{"formula": "orthorhombic perovskite yttrium scandate(121) surface", "xc": "r2SCAN meta-GGA", "surface energy per unit area [J/m^2]": 1.35}
{"formula": "tetragonal Ag5Bi4S9(110) surface", "sg": "I4/mmm, #139", "xc": "r2SCAN+rVV10", "surface energy per unit area [J/m^2]": 0.49}
{"formula": "monoclinic La2AgSbO6(011) surface", "sg": "P21/c, #14", "xc": "r2SCAN meta-GGA", "surface energy per unit area [J/m^2]": 0.92}
{"formula": "rhombohedral CaYGaGeTe2(0001) surface", "sg": "R-3m, #166", "xc": "r2SCAN+rVV10", "surface energy per unit area [J/m^2]": 0.14}
{"formula": "rhombohedral TiWC2(10-11) surface", "sg": "R3m, #160", "xc": "r2SCAN meta-GGA", "surface energy per unit area [J/m^2]": 3.50}
{"formula": "tetragonal Cr3Os2Ag2(001) surface", "sg": "I4/mmm, #139", "xc": "r2SCAN meta-GGA", "surface energy per unit area [J/m^2]": 0.90}
{"formula": "HfCoCuSn", "sg": "F-43m", "case": "(110) surface", "xc": "r2SCAN meta-GGA", "surface energy per unit area [J/m^2]": 1.50}
{"formula": "Bi2W3O12", "sg": "P63", "case": "(10-11) surface", "xc": "r2SCAN+U+rVV10", "remark": "perhaps lowered by a distortion", "surface energy per unit area [J/m^2]": 0.66}
{"formula": "tetragonal CsTaWN4(101) surface", "sg": "I-4, #82", "xc": "r2SCAN+rVV10", "remark": "may be polar", "surface energy per unit area [J/m^2]": 1.47}
{"formula": "monoclinic Sr2BiScO6(010) surface", "sg": "P21/c, #14", "xc": "r2SCAN meta-GGA", "surface energy per unit area [J/m^2]": 1.29}
{"formula": "hexagonal Lu3Ni7B2(0001) surface", "sg": "P63/mmc, #194", "case": "NSP calculation", "xc": "r2SCAN meta-GGA", "surface energy per unit area [J/m^2]": 1.93}
{"formula": "orthorhombic InGa2N3(100) surface", "sg": "Cmc21, #36", "xc": "r2SCAN meta-GGA", "surface energy per unit area [J/m^2]": 1.75}
{"formula": "rhombohedral InTa3S6(0001) surface", "sg": "R32, #155", "xc": "r2SCAN+rVV10", "surface energy per unit area [J/m^2]": 0.25}
{"formula": "orthorhombic CuGaTe2 (copper gallium telluride)", "sg": "Pna21, #33", "case": "(110) surface plane", "xc": "r2SCAN+rVV10", "remark": "may be polar", "surface energy per unit area [J/m^2]": 0.52}
{"formula": "monoclinic Ag2In2SeS3(110) surface", "sg": "C2, #5", "xc": "r2SCAN+rVV10", "surface energy per unit area [J/m^2]": 0.52}
{"formula": "monoclinic TlIn7Ga16N24(11-1) surface", "sg": "Pm, #6", "xc": "r2SCAN meta-GGA", "surface energy per unit area [J/m^2]": 1.73}